Simulation summary

We ran harmonic transition-state theory on rev-vdW-DF2 on the surface reaction Rh(CH₂CHCH₂)(CO)₂(ads) + H(ads) → Rh(CO)₂(ads) + CH₃CHCH₂(ads) on Rh(211) (remark: this method missed its lab check on barriers; the saddle is only one stage's, and another may be higher; DFT didn't follow the whole path) and found that its log10 of the site-normalized forward rate constant in s⁻¹ at unit coverages, 200 °C is 2.5, its log10 of the site-normalized forward rate constant in s⁻¹ at unit coverages, 300 °C is 4.3, its log10 of the site-normalized forward rate constant in s⁻¹ at unit coverages, 400 °C is 5.6 and its base-10 logarithm of the per-site reverse rate constant in s⁻¹ at 300 °C and unit coverages is 5.5. We ran harmonic transition-state theory on optB88-vdW//rev-vdW-DF2 on the dissociation step *CH₃C(C)CCH → *CH₃CC + *CHC on the (0001) facet of Ru (remark: the same calculation in rev-vdW-DF2 missed its lab check on barriers) and found that its log10 k_fwd (s⁻¹) at 200 °C is 0.0, its log10 k_fwd (s⁻¹) at 300 °C is 2.3, its log10 k_fwd (s⁻¹) at 400 °C is 4.0 and its base-10 logarithm of the per-site reverse rate constant in s⁻¹ at 300 °C and unit coverages is 2.1. We ran harmonic transition-state theory on r²SCAN+rVV10//rev-vdW-DF2 on the loss of one F atom from adsorbed Mo(C₂H₅)F₃ to the Mo(110) surface, leaving Mo(C₂H₅)F₂* and F* (remark: the same calculation in rev-vdW-DF2 missed its lab check on barriers; the saddle has no imaginary mode on a rigid slab) and found that its log10 k_fwd (s⁻¹) at 200 °C is 7.9, its log10 k_fwd (s⁻¹) at 300 °C is 8.9, its log10 k_fwd (s⁻¹) at 400 °C is 9.6 and its base-10 logarithm of the per-site reverse rate constant in s⁻¹ at 300 °C and unit coverages is 8.3. We ran harmonic transition-state theory on RPBE//rev-vdW-DF2 on Al(N(CH₃)₂)Cl* and Cl* formation from Al(N(CH₃)₂)Cl₂* on the NiAl(110) surface terminated by aluminum and nickel and found that its log10 k_fwd (s⁻¹) at 200 °C is 8.8, its log10 k_fwd (s⁻¹) at 300 °C is 9.6, its log10 k_fwd (s⁻¹) at 400 °C is 10.1, its base-10 logarithm of the per-site reverse rate constant in s⁻¹ at 300 °C and unit coverages is 12.3 and its log10 of the probability of reaction per surface impingement from the gas at 300 °C is -1.2.